DFT results

optB88-vdW on rev-vdW-DF2 geometries predicts that an ordered monolayer of the phosphonic acid C2H7O3P (R-PO(OH)2 → RPO3H* + ½ H2, R = ethyl) on (110) face of bare molybdenum (3.58 molecules per nm², 1 per cell) (remark: not checked against measurements; noisy by about 0.05 eV) has a φ (uncoated substrate) of 4.84 eV.